First-principles data

- the MnP-type NiSi(010) / 7 O atoms per nm² / MnP-type NiSi(010) junction, listed from the bottom up, close-packed rows parallel: r²SCAN (remark: an idealized interface) mean Bader net charge q of the O atoms in the interfacial layer -1.71 e, smallest distance between an oxygen atom and any silicon atom 1.62 Å, smallest distance between an oxygen atom and any nickel atom 2.84 Å